Simulation summary

With r2SCAN+rVV10 + transition-state theory with a kT/h prefactor, we obtain for a regular Si-O bond near the interface of HfO2/nitrided SiO2 on Si(001) (1.4 Å into the amorphous SiO2 from interface 2, the first interface of SiO2 with HfO2, total charge 0, reaction: among the atoms of Si-O + a free H atom, a step that breaks Hf-O and Hf-O and forms Hf-O, Hf-O, Hf-O and O-H) (remark: one path at one site in one model; a more direct path may be much lower; the path may cross electronic states; may include a change elsewhere in the stack; not checked against measurements) a base-10 logarithm of the zero-point-corrected forward rate in s⁻¹ at 125 °C of -2.9 and a base-10 logarithm of the zero-point-corrected forward rate in s⁻¹ at 400 °C of 3.8.
With HISS + transition-state theory with a kT/h prefactor, we obtain for a Si dangling bond (backed by three Si, a centre of the Pb family) near the interface of Si(001)/SiO2 interface, model 3 (0.9 Å into the Si from interface 1, total charge 0, reaction: Si-H + H′2 → Si-H′ + HH′) (remark: one path at one site in one model; the same calculation in HSE06 missed its lab check) a base-10 logarithm of the zero-point-corrected forward rate in s⁻¹ at 125 °C of -21.9, a base-10 logarithm of the zero-point-corrected forward rate in s⁻¹ at 400 °C of -7.4, a zero-point-corrected log10 of the reverse reaction rate in s⁻¹ at 125 °C of -20.1 and a zero-point-corrected log10 of the reverse reaction rate in s⁻¹ at 400 °C of -6.4.
With HISS + transition-state theory with a kT/h prefactor, we obtain for near-interface V_O for SiO2 on the polar c-plane faces of 4H-SiC (2.6 Å into the amorphous SiO2 from interface 2, the C face, (000-1), of 4H-SiC against SiO2, total charge 0, reaction: Si-Si + H2 → Si-H + H-Si) (remark: one path at one site in one model; not checked against measurements) a base-10 logarithm of the zero-point-corrected forward rate in s⁻¹ at 125 °C of -14.3, a base-10 logarithm of the zero-point-corrected forward rate in s⁻¹ at 400 °C of -3.0, a zero-point-corrected log10 of the reverse reaction rate in s⁻¹ at 125 °C of -34.8 and a zero-point-corrected log10 of the reverse reaction rate in s⁻¹ at 400 °C of -15.1.
Calculations on a single O vacancy near where Al2O3 meets the As-terminated (001) face of In0.5Ga0.5As (5.2 Å into the amorphous Al2O3 from interface 1, the upper As-terminated (001) face of In0.5Ga0.5As against Al2O3, total charge 0, reaction: the O vacancy + H2 → 2 H on its cations) with r2SCAN+rVV10 + transition-state theory with a kT/h prefactor (remark: one path at one site in one model; not checked against measurements) yield a base-10 logarithm of the zero-point-corrected forward rate in s⁻¹ at 125 °C of 7.6, a base-10 logarithm of the zero-point-corrected forward rate in s⁻¹ at 400 °C of 10.0, a zero-point-corrected log10 of the reverse reaction rate in s⁻¹ at 125 °C of -10.0 and a zero-point-corrected log10 of the reverse reaction rate in s⁻¹ at 400 °C of -0.4.
With HSE06 + transition-state theory with a kT/h prefactor, we obtain for a Si dangling bond backed by two Si and one Ge near the interface of the HfO2/SiO2 stack on Si0.75Ge0.25(001) strained to Si (0.4 Å into the Si0.75Ge0.25 from interface 1, the upper (001) face of Si0.75Ge0.25 against SiO2, total charge 0, reaction: Si-H + HF → Si-F + H2) (remark: one path at one site in one model; the molecule starts bonded to another atom; not checked against measurements) a base-10 logarithm of the zero-point-corrected forward rate in s⁻¹ at 125 °C of -15.2 and a base-10 logarithm of the zero-point-corrected forward rate in s⁻¹ at 400 °C of -3.5.
Calculations on an O vacancy near the interface of Al2O3 on In-terminated InP(001) (1.1 Å into the amorphous Al2O3 from interface 1, the upper cation-terminated (001) face of InP against Al2O3, total charge +1, reaction: H in the O vacancy → the vacancy + H on a nearby anion) with HSE06 + transition-state theory with a kT/h prefactor (remark: one path at one site in one model; not checked against measurements) yield a base-10 logarithm of the zero-point-corrected forward rate in s⁻¹ at 125 °C of 1.2 and a base-10 logarithm of the zero-point-corrected forward rate in s⁻¹ at 400 °C of 6.2.
Calculations on O-vacancy defect near the interface of an amorphous Y2O3 film on amorphous SiO2 (1.3 Å into the amorphous Y2O3 from interface 1, total charge 0, reaction: among the atoms of the O vacancy + H2, a step that breaks Y-O, Y-H, Y-O and Y-H and forms Y-H, Y-O, Y-H and Y-H) with r2SCAN + transition-state theory with a kT/h prefactor (remark: one path at one site in one model; a more direct path may be much lower; an end point may not be fully relaxed; more than one step, with one saddle converged; not checked against measurements) yield a base-10 logarithm of the zero-point-corrected forward rate in s⁻¹ at 125 °C of -4.4 and a base-10 logarithm of the zero-point-corrected forward rate in s⁻¹ at 400 °C of 2.9.
With RPBE + transition-state theory with a kT/h prefactor, we obtain for a Si dangling bond (backed by two Si and one Ge, a centre of the Pb family) near the interface of SiO2 on pseudomorphic Si0.5Ge0.5(001) with the in-plane lattice constant of Si (0.9 Å into the Si0.5Ge0.5 from interface 1, total charge 0, reaction: Si-H → H in one of that atom's back bonds) (remark: one path at one site in one model; the same calculation in HSE06 missed its lab check) a base-10 logarithm of the zero-point-corrected forward rate in s⁻¹ at 125 °C of -7.1 and a base-10 logarithm of the zero-point-corrected forward rate in s⁻¹ at 400 °C of 1.3.
Calculations on an unsaturated bond on a Ga atom bonded to three N atoms, close to the interface of SiO2 on the polar faces of Al0.25Ga0.75N (0.6 Å into the Al0.25Ga0.75N from interface 1, the metal face, (0001), of Al0.25Ga0.75N against SiO2, total charge 0, reaction: among the atoms of Ga• + NH3, a step that breaks N-H and forms Ga-H) with RPBE + transition-state theory with a kT/h prefactor (remark: one path at one site in one model; a more direct path may be much lower; not checked against measurements) yield a base-10 logarithm of the zero-point-corrected forward rate in s⁻¹ at 125 °C of -3.0 and a base-10 logarithm of the zero-point-corrected forward rate in s⁻¹ at 400 °C of 3.7.
With RPBE + transition-state theory with a kT/h prefactor, we obtain for a regular Si-N bond near the interface of Si3N4 on Si(001) (1.8 Å into the amorphous Si3N4 from interface 1, total charge 0, reaction: among the atoms of Si-N + H2, a step that breaks H-H and forms Si-H, Si-H and N-H) (remark: one path at one site in one model; a more direct path may be much lower; not checked against measurements) a base-10 logarithm of the zero-point-corrected forward rate in s⁻¹ at 125 °C of -5.9, a base-10 logarithm of the zero-point-corrected forward rate in s⁻¹ at 400 °C of 2.0, a zero-point-corrected log10 of the reverse reaction rate in s⁻¹ at 125 °C of 9.3 and a zero-point-corrected log10 of the reverse reaction rate in s⁻¹ at 400 °C of 11.0.
Calculations on an N dangling bond bonded to three Ga, close to the interface of SiO2 on polar GaN faces (0.9 Å into the GaN from interface 2, the N face, (000-1), of GaN against SiO2, total charge 0, reaction: N-H → bare N + H on a nearby anion) with HSE06 + transition-state theory with a kT/h prefactor (remark: one path at one site in one model; not checked against measurements) yield a base-10 logarithm of the zero-point-corrected forward rate in s⁻¹ at 125 °C of 0.3 and a base-10 logarithm of the zero-point-corrected forward rate in s⁻¹ at 400 °C of 5.7.
Calculations on a dangling bond on an N atom bonded to two Ga and one Al, near Si3N4/polar-Al0.25Ga0.75N interfaces (0.8 Å into the Al0.25Ga0.75N from interface 2, the N face, (000-1), of Al0.25Ga0.75N against Si3N4, total charge 0, reaction: N-H → bare N + H on a nearby anion) with r2SCAN + transition-state theory with a kT/h prefactor (remark: one path at one site in one model; not checked against measurements) yield a base-10 logarithm of the zero-point-corrected forward rate in s⁻¹ at 125 °C of -6.9, a base-10 logarithm of the zero-point-corrected forward rate in s⁻¹ at 400 °C of 1.4, a zero-point-corrected log10 of the reverse reaction rate in s⁻¹ at 125 °C of 4.3 and a zero-point-corrected log10 of the reverse reaction rate in s⁻¹ at 400 °C of 8.0.
Calculations on the Ge_2Si≡Ge• defect near the interface of SiO2 on unstrained Si0.25Ge0.75(001) (0.5 Å into the Si0.25Ge0.75 from interface 2, total charge 0, reaction: Ge• + HF → Ge-F + H) with r2SCAN + transition-state theory with a kT/h prefactor (remark: one path at one site in one model; a route with other bond changes is lower; not checked against measurements) yield a base-10 logarithm of the zero-point-corrected forward rate in s⁻¹ at 125 °C of -7.1, a base-10 logarithm of the zero-point-corrected forward rate in s⁻¹ at 400 °C of 1.3, a zero-point-corrected log10 of the reverse reaction rate in s⁻¹ at 125 °C of 7.6 and a zero-point-corrected log10 of the reverse reaction rate in s⁻¹ at 400 °C of 10.0.
With HSE06 + transition-state theory with a kT/h prefactor, we obtain for a near-interface Ge dangling bond with three Ge back-bonds at GeO2/Ge(001) (0.9 Å into the Ge from interface 1, total charge 0, reaction: Ge• + HCl → Ge-Cl + H) (remark: one path at one site in one model; an end point may not be fully relaxed; may include a change elsewhere in the stack; not checked against measurements) a base-10 logarithm of the zero-point-corrected forward rate in s⁻¹ at 125 °C of -4.5, a base-10 logarithm of the zero-point-corrected forward rate in s⁻¹ at 400 °C of 2.9, a zero-point-corrected log10 of the reverse reaction rate in s⁻¹ at 125 °C of 8.9 and a zero-point-corrected log10 of the reverse reaction rate in s⁻¹ at 400 °C of 10.8.
Calculations on an N dangling bond (backed by three Al) near the interface of Al2O3 on Al0.25Ga0.75N(0001) (1.1 Å into the Al0.25Ga0.75N from interface 2, the N face, (000-1), of Al0.25Ga0.75N against Al2O3, total charge 0, reaction: N-H → bare N + H on a nearby anion) with r2SCAN + transition-state theory with a kT/h prefactor (remark: one path at one site in one model; not checked against measurements) yield a base-10 logarithm of the zero-point-corrected forward rate in s⁻¹ at 125 °C of -5.2, a base-10 logarithm of the zero-point-corrected forward rate in s⁻¹ at 400 °C of 2.4, a zero-point-corrected log10 of the reverse reaction rate in s⁻¹ at 125 °C of 10.4 and a zero-point-corrected log10 of the reverse reaction rate in s⁻¹ at 400 °C of 11.7.
With HSE06 + transition-state theory with a kT/h prefactor, we obtain for a near-interface Ge dangling bond with three Ge back-bonds at SiO2/Ge(001) (1.1 Å into the Ge from interface 2, total charge +1, reaction: Ge-H + H in a bond of the channel → bare Ge + H2) (remark: one path at one site in one model; not checked against measurements) a base-10 logarithm of the zero-point-corrected forward rate in s⁻¹ at 125 °C of 1.9 and a base-10 logarithm of the zero-point-corrected forward rate in s⁻¹ at 400 °C of 6.6.
With HISS + transition-state theory with a kT/h prefactor, we obtain for a normal Al–O bond near the Al2O3/Ge interface on the (001) face (0.9 Å into the amorphous Al2O3 from interface 1, the upper (001) face of Ge against Al2O3, total charge 0, reaction: Al-O + HF → Al-F + H-O) (remark: one path at one site in one model; a route with other bond changes is lower; not checked against measurements) a base-10 logarithm of the zero-point-corrected forward rate in s⁻¹ at 125 °C of 0.2 and a base-10 logarithm of the zero-point-corrected forward rate in s⁻¹ at 400 °C of 5.7.
With r2SCAN + transition-state theory with a kT/h prefactor, we obtain for the dangling orbital on arsenic coordinated by two Ga and one Al in the vicinity of the interface that Al2O3 forms with the As-terminated (001) surface of GaAs (1.0 Å into the GaAs from interface 2, the lower As-terminated (001) face of GaAs against Al2O3, total charge +1, reaction: among the atoms of As-H, a step that breaks As-H and forms As-H and As-As) (remark: one path at one site in one model; a more direct path may be much lower; not checked against measurements) a base-10 logarithm of the zero-point-corrected forward rate in s⁻¹ at 125 °C of 0.2, a base-10 logarithm of the zero-point-corrected forward rate in s⁻¹ at 400 °C of 5.6, a zero-point-corrected log10 of the reverse reaction rate in s⁻¹ at 125 °C of -3.6 and a zero-point-corrected log10 of the reverse reaction rate in s⁻¹ at 400 °C of 3.4.
Calculations on an O vacancy defect near the interface of an amorphous Al2O3 film with a β-Ga2O3(-201) substrate (1.0 Å into the amorphous Al2O3 from interface 2, total charge 0, reaction: the O vacancy + H2 → 2 H on its cations) with HSE06 + transition-state theory with a kT/h prefactor (remark: one path at one site in one model; not checked against measurements) yield a base-10 logarithm of the zero-point-corrected forward rate in s⁻¹ at 125 °C of 0.4, a base-10 logarithm of the zero-point-corrected forward rate in s⁻¹ at 400 °C of 5.8, a zero-point-corrected log10 of the reverse reaction rate in s⁻¹ at 125 °C of -22.6 and a zero-point-corrected log10 of the reverse reaction rate in s⁻¹ at 400 °C of -7.9.
Calculations on an O dangling bond with one Si backbond near the interface of SiO2 on Si0.75Ge0.25(110) pseudomorphic to Si (5.7 Å into the amorphous SiO2 from interface 1, total charge 0, reaction: O-H + H′2 → O-H′ + HH′) with r2SCAN+rVV10 + transition-state theory with a kT/h prefactor (remark: one path at one site in one model; the same calculation in HSE06 missed its lab check) yield a base-10 logarithm of the zero-point-corrected forward rate in s⁻¹ at 125 °C of -20.9, a base-10 logarithm of the zero-point-corrected forward rate in s⁻¹ at 400 °C of -6.9, a zero-point-corrected log10 of the reverse reaction rate in s⁻¹ at 125 °C of -20.9 and a zero-point-corrected log10 of the reverse reaction rate in s⁻¹ at 400 °C of -6.9.
With HSE06+D3(BJ) + transition-state theory with a kT/h prefactor, we obtain for an S vacancy near the interface of amorphous HfO2 on monolayer MoS2 (1.5 Å into the monolayer MoS2 from interface 1, total charge +2, reaction: H in the S vacancy + H on a nearby anion → the vacancy + H2) (remark: one path at one site in one model; the H2 is bound to the site; not checked against measurements) a base-10 logarithm of the zero-point-corrected forward rate in s⁻¹ at 125 °C of 9.7 and a base-10 logarithm of the zero-point-corrected forward rate in s⁻¹ at 400 °C of 11.2.
Calculations on a V_O defect in the vicinity of the interface between a-Al2O3 and the (001) surface of SnO (2.7 Å into the amorphous Al2O3 from interface 1, total charge 0, reaction: the O vacancy + H2 → 2 H on its cations) with HSE06+D3(BJ) + transition-state theory with a kT/h prefactor (remark: one path at one site in one model; not checked against measurements) yield a base-10 logarithm of the zero-point-corrected forward rate in s⁻¹ at 125 °C of 6.5 and a base-10 logarithm of the zero-point-corrected forward rate in s⁻¹ at 400 °C of 9.4.
With RPBE + transition-state theory with a kT/h prefactor, we obtain for intact Si–O bond near the amorphous Hf0.5Zr0.5O2/amorphous SiO2 interface (1.5 Å into the amorphous SiO2 from interface 1, total charge 0, reaction: Si-O + H2 → Si-H + H-O) (remark: one path at one site in one model; not checked against measurements) a base-10 logarithm of the zero-point-corrected forward rate in s⁻¹ at 125 °C of 6.5, a base-10 logarithm of the zero-point-corrected forward rate in s⁻¹ at 400 °C of 9.4, a zero-point-corrected log10 of the reverse reaction rate in s⁻¹ at 125 °C of 7.7 and a zero-point-corrected log10 of the reverse reaction rate in s⁻¹ at 400 °C of 10.1.
With r2SCAN+rVV10 + transition-state theory with a kT/h prefactor, we obtain for O vacancy in the vicinity of the a-SiO2/a-HfO2 interface (model no. 2) (1.2 Å into the amorphous SiO2 from interface 1, total charge 0, reaction: Si-Si + H2 → Si-H + H-Si) (remark: one path at one site in one model; an end point may not be fully relaxed; may include a change elsewhere in the stack; not checked against measurements) a base-10 logarithm of the zero-point-corrected forward rate in s⁻¹ at 125 °C of -18.8 and a base-10 logarithm of the zero-point-corrected forward rate in s⁻¹ at 400 °C of -5.6.